Calculations on an ordered monolayer of the amine C4H11N (R-NH2 → RNH2*, R = butyl) on bare (001) surface of the monoclinic polymorph of WO₃ (1.84 molecules per nm², 1 per cell) with rev-vdW-DF2 (remark: this kind of calculation missed its lab check; such tilts were far too large) yield an inclination of the molecular tails to the surface normal of 66 degrees. With rev-vdW-DF2, we obtain for an ordered monolayer of the phosphonic acid C12H27O3P (R-PO(OH)2 → RPO3H* + ½ H2, R = dodecyl) on unmodified tantalum (110) (4.35 molecules per nm², 1 per cell) (remark: this kind of calculation missed its lab check; such tilts were far too large) an inclination of the molecular tails to the surface normal of 39 degrees. With rev-vdW-DF2, we obtain for an ordered monolayer of the thiol C8H18S (R-SH → RS* + ½ H2, R = octyl) on unmodified copper (111) (3.64 molecules per nm², 1 per cell) (remark: this kind of calculation missed its lab check; without the metal adatoms that real thiolates bind; such tilts were far too large) an inclination of the molecular tails to the surface normal of 53 degrees. Calculations on an ordered monolayer of the phosphonic acid C12H27O3P (R-PO(OH)2 → RPO3* + H2, R = dodecyl) on unmodified cobalt (0001) (3.17 molecules per nm², 1 per cell) with rev-vdW-DF2 (remark: this kind of calculation missed its lab check; such tilts were far too large) yield an inclination of the molecular tails to the surface normal of 56 degrees. With rev-vdW-DF2, we obtain for an ordered monolayer of the thiol C11H24OS (R-SH → RS* + H*, R = 11-hydroxyundecyl, H* on a surface anion) on bare (001) surface of the monoclinic polymorph of HfO₂ (3.79 molecules per nm², 1 per cell) (remark: this kind of calculation missed its lab check; such tilts were far too large) an inclination of the molecular tails to the surface normal of 49 degrees. Calculations on an ordered monolayer of the sulfonic acid C8H18O3S (R-SO3H → RSO3* + ½ H2, R = octyl) on unmodified ruthenium (0001) (3.17 molecules per nm², 1 per cell) with rev-vdW-DF2 (remark: this kind of calculation missed its lab check; such tilts were far too large) yield an inclination of the molecular tails to the surface normal of 52 degrees. Calculations on an ordered monolayer of the carboxylic acid C5H10O2 (R-COOH → RCOO* + H*, R = butyl, H* on a surface anion) on bare anatase TiO2(101) (2.58 molecules per nm², 1 per cell) with rev-vdW-DF2 (remark: this kind of calculation missed its lab check; such tilts were far too large) yield an inclination of the molecular tails to the surface normal of 87 degrees. Calculations on an ordered monolayer of the phosphonic acid C12H11O3P (R-PO(OH)2 → RPO3H* + ½ H2, R = biphenyl-4-yl) on pristine TiN(100) (3.74 molecules per nm², 1 per cell) with rev-vdW-DF2 (remark: this kind of calculation missed its lab check; such tilts were far too large) yield an inclination of the molecular tails to the surface normal of 35 degrees. Calculations on an ordered monolayer of the carboxylic acid C13H26O2 (R-COOH → RCOO* + ½ H2, R = dodecyl) on unmodified tungsten (110) (4.72 molecules per nm², 1 per cell) with rev-vdW-DF2 (remark: this kind of calculation missed its lab check; such tilts were far too large) yield an inclination of the molecular tails to the surface normal of 32 degrees. Calculations on an ordered monolayer of the alkyne C20H38 (R-C≡CH → RCC* + ½ H2, R = octadecyl) on unmodified gold (111) (4.58 molecules per nm², 1 per cell) with rev-vdW-DF2 (remark: this kind of calculation missed its lab check; such tilts were far too large; without the herringbone reconstruction) yield an inclination of the molecular tails to the surface normal of 39 degrees. Calculations on an ordered monolayer of the thiol C6H6S (R-SH → RS* + H*, R = phenyl, H* on a surface anion) on bare (0001)-oriented α-Al₂O₃ substrate (2.56 molecules per nm², 1 per cell) with rev-vdW-DF2 (remark: this kind of calculation missed its lab check; such tilts were far too large) yield an inclination of the molecular tails to the surface normal of 80 degrees. Calculations on an ordered monolayer of the thiol C11H24S (R-SH → RS* + ½ H2, R = undecyl) on unmodified molybdenum (110) (3.58 molecules per nm², 1 per cell) with rev-vdW-DF2 (remark: this kind of calculation missed its lab check; such tilts were far too large) yield an inclination of the molecular tails to the surface normal of 50 degrees. With rev-vdW-DF2, we obtain for an ordered monolayer of the thiol C10H5F17S (R-SH → RS* + H*, R = 1H,1H,2H,2H-perfluorodecyl, H* on a surface anion) on bare wurtzite ZnO(10-10) (1.99 molecules per nm², 1 per cell) (remark: this kind of calculation missed its lab check; such tilts were far too large) an inclination of the molecular tails to the surface normal of 62 degrees. With rev-vdW-DF2, we obtain for an ordered monolayer of the aminosilane C8H21NSi (O-H* + R-SiMe2(NMe2) → O-SiMe2R* + HNMe2, R = butyl) on β-Si3N4(0001) with 6.0 OH and 6.0 NH per nm² (2 molecules per nm², 1 per cell) (remark: this kind of calculation missed its lab check; such tilts were far too large) an inclination of the molecular tails to the surface normal of 43 degrees.